compound  space group  theory  result
TaMoO4  I41md, no. 109  r²SCAN  calculated density 7.95 g/cm3; energy above the convex hull of competing phases 49 meV per atom; energy of cohesion 6.67 eV atom⁻¹
Zr2Tl2C  P-3m1  r²SCAN  calculated density 10.04 g/cm3; energy of cohesion 5.14 eV atom⁻¹; density of states at the Fermi energy 0.345 per eV per atom
AuTi15O32  P-1, no. 2  r²SCAN  calculated density 4.68 g/cm3; energy above the convex hull of competing phases 43 meV per atom; energy of cohesion 6.51 eV atom⁻¹
AsPSe3  Pnn2, no. 34  r2SCAN+D4  calculated density 4.31 g/cm3; energy above the convex hull of competing phases 10 meV per atom
YBiS3  P213, no. 198  r2SCAN+rVV10  calculated density 4.96 g/cm3; energy above the convex hull of competing phases 72 meV per atom; energy of cohesion 4.58 eV atom⁻¹
Au2SiS3  Fmmm  r2SCAN+rVV10  calculated density 5.06 g/cm3; energy above the convex hull of competing phases 55 meV per atom; energy of cohesion 3.96 eV atom⁻¹
CuMg11Ni12O24  Cm, no. 8  r2SCAN+U  calculated density 5.34 g/cm3; energy above the convex hull of competing phases 12 meV per atom
Ni3VW2O12  P2/c, no. 13  r²SCAN  calculated density 7.06 g/cm3; energy above the convex hull of competing phases 41 meV per atom; energy of cohesion 5.74 eV atom⁻¹